First-principles data

Task: estimate the r2SCAN result for CeCoH₆ (space group R3̄m).
Answer: EFG V_zz (Co) -2.21 ×10²¹ V/m², Co-site field-gradient asymmetry parameter 0.00, Co quadrupolar coupling constant C_Q (absolute value) 22.5 MHz, highest nuclear quadrupole resonance frequency of cobalt 4.81 MHz, EFG V_zz (H) 1.06 ×10²¹ V/m² and H-site field-gradient asymmetry parameter 0.37